formula; symmetry; system; theory; WF [eV]
Mg4In3Ga(110) slab; P4/mmm, no. 123; 11.3 Å thick film; HSE; 3.99
TaWMo(100) slab; Fmm2, no. 42; 4.8 Å thick film; rev-vdW-DF2; 4.19
CaCu2Al(11-20) slab; R3m, no. 160; 10.4 Å thick film; r²SCAN; 3.80
CsCl-type LaAg(110) slab; -; 15.9 Å thick film; r2SCAN+SOC; 2.86
Zr6PdTe2; P-62m; (10-10) surface, 13.3 Å film; GGA-PBEsol; 3.71
PdSn; P63/mmc; (10-10) surface, 10.6 Å film; HSE; 4.37
Cu4Zn4Al(110) slab; I4/mmm, no. 139; 11.0 Å thick film; GGA-PBEsol; 4.51
Pd3AuSn6(11-20) slab; R-3m, no. 166; 4.4 Å thick film; HSE; 4.38